| crystal | space group | case | method | remark | result |
|---|---|---|---|---|---|
| 3C-SiC | F-43m | Cl on C's site, charge +2, 1 unpaired electron, no free-carrier scattering | r2SCAN + T-matrix and Boltzmann transport | this method missed its lab check on dopants that give free carriers; the defect's scattering is probably a little low; leaves out scattering by the defect's spin or reorientation; may not be converged in the phonon mesh | threshold defect concentration (lowering the lattice thermal conductivity at 300 K by 10%) 3.8e+18 cm⁻³; threshold defect concentration (lowering the lattice thermal conductivity at 300 K by 50%) 8.6e+19 cm⁻³ |
| amorphous SiO<sub>2</sub> (densified) | - | reaction Si-O + HCl → Si-Cl + H-O of one molecule with one Si-O bond, at one Si–O–Si linkage of 123°, 1.65 Å breaking bond selected for a low-energy final state, target Si bonded to 4 O, leaving O to 2 Si | r2SCAN on r2SCAN+rVV10 geometries | the same calculation in r2SCAN+rVV10 missed its lab check on reaction energies; the glass is a bond-switching model | reaction energy (from the free gas and the empty glass, negative if favourable) 0.01 eV |
| RuSi | No. 221 | vacancy-mediated migration of Nb, Ru-site species + V_Ru pair, chemical-potential range cut off by elemental precipitation or spontaneous vacancies, stability against other compounds not imposed | RPBE on r2SCAN geometries | the same calculation in r2SCAN missed its lab check; may not be converged with the cell's size; an upper bound; diffusion in real samples may be far faster | activation energy of diffusion with equilibrium vacancies (Ru-rich) 4.21 eV; activation energy of diffusion with equilibrium vacancies (Si-rich) 3.74 eV |
| initially clean InP(110) after adsorption of 5.4 I atoms per nm² | - | reaction HI(g) → I(surface) + 1/2 H2(g), periodic surface cell, 1.47 nm² in area | HSE06//r2SCAN+rVV10 | r2SCAN+rVV10 missed its lab check on metals; a rebuilt layer, which a real surface needn't reach | mean reaction energy (from zero up to this coverage) -1.03 eV |
| isolated W adatom on Cu(111) with 25% Co in the top layer | - | - | transition-state theory on RPBE | not checked against measurements; the adatom is metastable, as it's lower once it enters or rearranges the surface; the added element's arrangement is assumed; the prefactor is assumed, and may be tenfold off | rate per path of exchange with a surface atom (25 °C) 0.35 s⁻¹; rate per path of exchange with a surface atom (100 °C) 200 s⁻¹; rate per path of exchange with a surface atom (250 °C) 310000 s⁻¹; rate per path of exchange with a surface atom (400 °C) 1.9e+07 s⁻¹ |
| monoclinic HfO<sub>2</sub> | - | F-Nb pair (F<sub>i</sub>–Nb<sub>Hf</sub>), charge +1, spin 1/2, about C1 symmetry, nucleus: Hf with 7 O at 2.04 to 2.24 Å, 4.23 Å from the atom with the most spin | HSE06 | - | net spin on the atom (in its Voronoi cell) 0.005 electrons; net p spin on the atom (in its PAW sphere) 0.001 electrons; net d spin on the atom (in its PAW sphere) 0.004 electrons |
| gaseous SiMe3(dmp) | - | name: (3-dimethylaminopropyl)trimethylsilane | G0W0@ωB97X-D3(BJ)//ωB97X-D3(BJ) | not checked against measurements | binding energy of occupied level 17 (counted from the highest, with levels of like energy grouped) 20.2 eV; binding energy of occupied level 18 (counted from the highest, with levels of like energy grouped) 21.9 eV; binding energy of occupied level 19 (counted from the highest, with levels of like energy grouped) 21.9 eV; binding energy of occupied level 20 (counted from the highest, with levels of like energy grouped) 22.8 eV; binding energy of occupied level 21 (counted from the highest, with levels of like energy grouped) 22.9 eV; binding energy of occupied level 22 (counted from the highest, with levels of like energy grouped) 24.5 eV |
| surface step SiH<sub>4</sub>* + I* → SiH<sub>3</sub>* + HI* on the Si-terminated TaSi<sub>2</sub>(10-12) surface carrying 6.5 preadsorbed I per nm² | - | slab area 1.53 × 10⁻¹⁴ cm² per cell | r2SCAN+rVV10//rev-vdW-DF2 | not checked against measurements; the surface itself rearranges; an adsorbed state may be short-lived; the layer rearranges into a higher form than its reference, and a lower one may exist; the search may have missed a lower arrangement of the layer | reaction energy (each species adsorbed separately) 0.63 eV |